First-principles data

Crystal & Space group & System & Functional & Remark & Result \\
\hline
S15SrTeZn15 & Pmn21 & - & r²SCANh & - & heat of formation -1.1 eV/atom \\
Nb4O15Sr5 & P-3c1 & - & r2SCAN & - & bulk modulus K 132 GPa \\
Sb2Sr10Te7 & R-3m & - & r²SCAN+rVV10 & - & volume 38 Å^3/atom \\
monoclinic O4WZn & - & - & DD-RSH-CAM with spin-orbit coupling & - & theoretical E_g^dir − E_g (DD-RSH-CAM) 0.02 eV \\
Ba12PdS28Zn12Zr & I4/m & (231) slab & r2SCAN & perhaps lowered by a distortion & surface energy γ 0.6 J m⁻² \\
β-O5V2 & P21/m & - & r²SCAN+rVV10 & - & elastic shear modulus 48 GPa; Young's modulus E 115 GPa \\
FeNi6Si & P4/mmm & - & r2SCAN & - & magnetic moment 0.8 μ_B/atom \\
BrPS2Zn4 & I-42m & - & DD-r²SCANH with spin-orbit coupling & - & DD-r2SCANH minimum direct gap minus fundamental gap 0.00 eV \\